DFT results

monoclinic Cd$_{2}$O$_{3}$Zn [#9] by DFT-LDA (remark: doubtful: it includes the strain energy of another functional's geometry) → ΔE$_{f}$ -1.25 eV/atom
TaNi [P4/mmm] by RPA@r²SCAN → ΔE$_{f}$ -0.13 eV/atom